* the Σ79 (11 1 6)[11-2] symmetric tilt grain boundary in bcc Mo: PBEsol + Landauer transport (remark: the same calculation in r2SCAN missed its lab check) specific resistance (resistance × area) 0.825 fΩ m², average electron reflection coefficient 50.6 %, Landauer conductance per unit area 0.6136 ×10¹⁵ S/m²
* 7.9 N atoms per nm² between two CsCl-type IrAl(110) crystals, listed from the bottom up, close-packed rows parallel: r²SCAN + Landauer transport (remark: this method missed its lab check on sharp joins of pure metals; an idealized interface; a lower structure may exist) specific resistance (resistance × area) 7.68 fΩ m², average electron reflection coefficient 70.3 %, Landauer conductance per unit area 0.09155 ×10¹⁵ S/m²
* bcc Mo(110) / Zr-terminated CrB-type ZrSi(010) junction, listed from the bottom up, matched at 12:6 surface cells, strained by up to 1.7%, close-packed rows parallel: r²SCAN + Landauer transport (remark: this method missed its lab check on sharp joins of pure metals; an idealized interface) specific resistance (resistance × area) 4.11 fΩ m², 1 − T̄ for electrons incident from the lower Mo (T̄ = mean transmission probability) 86.0 %, R̄ for electrons incident from the upper ZrSi 45.2 %, Landauer conductance per unit area 0.1597 ×10¹⁵ S/m²
* asymmetric 52.2° grain boundary (3 -4 0)/(2 -11 10) (Σ75) in CsCl-type OsAl: LAK + Landauer transport (remark: the same calculation in r2SCAN missed its lab check on pure metals' clean boundaries) specific resistance (resistance × area) 1.40 fΩ m², average electron reflection coefficient 65.4 %, Landauer conductance per unit area 0.4675 ×10¹⁵ S/m²
* asymmetric 64° (-1 -3 5)/(-2 0 1) bicrystal boundary in NiSi (MnP prototype): PBEsol + Landauer transport (remark: the same calculation in r2SCAN missed its lab check on pure metals' clean boundaries) specific resistance (resistance × area) 2.23 fΩ m², average electron reflection coefficient, incident from the (-1 -3 5) grain 54.6 %, average electron reflection coefficient, incident from the (-2 0 1) grain 60.2 %, Landauer conductance per unit area 0.2571 ×10¹⁵ S/m²
* bcc W(110) / δ-Ni2Si(010) junction, listed from the bottom up, matched at 9:2 surface cells, strained by up to 2.1%, each crystal's close-packed rows turned from the last one's by 6°: LAK + Landauer transport (remark: the same calculation in r2SCAN missed its lab check on sharp joins of pure metals; an idealized interface) specific resistance (resistance × area) 2.73 fΩ m², 1 − T̄ for electrons incident from the lower W (T̄ = mean transmission probability) 65.3 %, R̄ for electrons incident from the upper Ni2Si 65.5 %, Landauer conductance per unit area 0.2399 ×10¹⁵ S/m²
* the CsCl-type RhAl(110) / 8 F atoms per nm² / CsCl-type RhAl(110) junction, listed from the bottom up, close-packed rows parallel: r²SCAN + Landauer transport (remark: this method missed its lab check on sharp joins of pure metals; an idealized interface; a lower structure may exist) specific resistance (resistance × area) 5.01 fΩ m², average electron reflection coefficient 67.5 %, Landauer conductance per unit area 0.1347 ×10¹⁵ S/m²
* D022 Al3Nb(112) / 7.3 O atoms per nm² / D022 Al3Nb(112) junction, listed from the bottom up, close-packed rows parallel, the two leads aligned: r²SCAN + Landauer transport (remark: this method missed its lab check on sharp joins of pure metals; an idealized interface; sensitive to the cell, as the crystal has few channels; it has moments that may be an artifact) specific resistance (resistance × area) 11.7 fΩ m², average electron reflection coefficient 53.9 %, Landauer conductance per unit area 0.04627 ×10¹⁵ S/m²